Within SOGGA, a (1 0 0)-oriented monoclinic Cu3NiLa3 surface (C2/m) (10.0 Å film) is found to have a density of states within about 0.2 eV of the Fermi level of 0.954 states/eV per atom.